The point defect V_Ga⁰ (7-fold site) in Ni3Ga7 (Im-3m, No. 229) (40-atom cell, Ga-rich) was studied in r2SCAN meta-GGA, where its E_form equals 1.86 eV.
Within r2SCAN meta-GGA, NbPd6Sb (P4/mmm, No. 123) is found to have a unit-cell edge length a of 5.671 Å, a c lattice constant of 3.928 Å, a ρ of 11.21 g/cm3, an average nearest-neighbor distance of 2.768 Å and an average distance from Nb to its 12 nearest neighbors of 2.783 Å.
A (100)-oriented surface of ScB4 (P4/mbm, No. 127) (13.8 Å film) was studied in v2-sregTM, where its DOS near E_F (about ±0.2 eV) equals 0.189 states/eV per atom.
Within r2SCAN meta-GGA, the point defect Te_Cl in Cs2TlRhCl6 (Fm-3m, No. 225) (1 in 24) is found to have a total spin magnetic moment of the cell of 1 Bohr magnetons and a largest single-site spin moment (m_max) of 0.376 Bohr magnetons.
Within r2SCAN meta-GGA, a (100) thin film of Rh6CoPt2 (about 11 Å thick (on the ordered crystal's own axes), with Cu for the outermost Rh) is found to have a total magnetic moment per atom of 0.65 μB/atom.
Within HSE06 hybrid DFT, epsilon′-FeH is found to have a total magnetic moment per atom of 1.40 μB/atom. In experiments on FeH (ε' (double hcp), P63/mmc), the saturation moment per atom is 1.1 μB (0 K, approximate, x about 1).
Within HSE12, the point defect Pt_i⁰ in HfPt4Se10 (P-3m1, No. 164) (45-atom cell) is found to have a DOS near E_F (about ±0.4 eV) of 0.064 states/eV per atom.
Within HSE06 hybrid DFT, Mn substituting for Cr in RbMgCrF6 (P312) (1 in 6) (remark: doubtful: it includes the strain energy of another functional's geometry) is found to have a substitutional energy of 1.54 eV.
Ni3Ag7Cu2Sn4 (Pm) was studied in SOGGA11, where its DOS near E_F (about ±0.4 eV) equals 0.440 states/eV per atom.
Fe2Ga3 (P-3m1, No. 164) was studied in MACE-MPA-0 (machine-learned potential), where its cell volume per atom equals 14.6 Å³ per atom.
The point defect Ni_Fe⁰ (site 2 of 3) in Fe7Ni (I4/mmm, No. 139) (32-atom cell, Fe-rich) was studied in r2SCAN meta-GGA, where its E_form equals 0.34 eV.
InGa6As6Sb (Cm, No. 8) was studied in optPBE-vdW, where its theoretical HOMO-LUMO gap equals 0.000 eV.
Within r²SCAN+SOC, a 2D sheet of ZrTe3 (P21/m, No. 11) (2 layers) is found to have a DOS near E_F (about ±0.2 eV) of 0.256 states/eV per atom.
A (010)-oriented surface of Ca3Ga2Ge4 (C2/m, No. 12) (4.1 Å film) was studied in HSE06 hybrid DFT (remark: doubtful: it includes the strain energy of another functional's geometry), where its γ_surf equals 0.85 J m-2.
Within DFT (PBEsol), La2Rh3Ge (P63/mmc, No. 194) is found to have a cell volume per atom of 18.4 Å³ per atom.
The point defect V_Ca⁰ in Ca2PtO4 (Cmmm, No. 65) (28-atom cell) was studied in HISS, where its theoretical largest E_g near the Fermi energy equals 2.137 eV, its theoretical HOMO-LUMO gap equals 0.832 eV, its total spin magnetic moment of the cell equals 2 Bohr magnetons and its largest single-site spin moment (m_max) equals 0.448 Bohr magnetons.
The point defect Mn_Nb in CrTa2NbC4 (R3m, No. 160) (1 in 4) was studied in r2SCAN meta-GGA, where its unit-cell edge length a equals 3.129 Å, its c lattice constant equals 30.01 Å, its average of the 6 shortest interatomic distances from the doping site equals 2.188 Å and its relative change in volume per atom equals -0.596 %.
LaNiO3 (Imma, No. 74) was studied in HSE06 hybrid DFT, where its DOS near E_F (about ±0.4 eV) equals 0.083 states/eV per atom, its spin polarisation in the vicinity of the Fermi level equals 100 % and its largest single-site spin moment (m_max) equals 1.210 Bohr magnetons.
A (110)-oriented surface of Al2SiS (I-42d, No. 122) (7.8 Å film) was studied in SCAN+rVV10, where its EA equals 4.33 eV.
Within r2SCAN meta-GGA, a (001)-oriented surface of LiScF4 (I41/a, No. 88) (5.0 Å film) is found to have a γ_surf of 0.49 J m-2.
ErSF (P4/nmm, No. 129) was studied in DFT (PBEsol) (remark: not the ground state), where its theoretical electronic band gap equals 0.00 eV.
V6Cu3Ag (Amm2) was studied in r2SCAN meta-GGA, where its cell volume per atom equals 13.2 Å³ per atom.
Within HSE06 hybrid DFT, the point defect Zn_Al in Nb4Al3 (Cmmm, No. 65) (1 in 12) is found to have a substitutional energy of 0.29 eV.
The point defect V_Zr⁰ in Zr2AuC (P63/mmc, No. 194) (32-atom cell, from the pure elements) was studied in r²SCAN+SOC (remark: doubtful: it includes the strain energy of another functional's geometry), where its E_form equals 4.47 eV.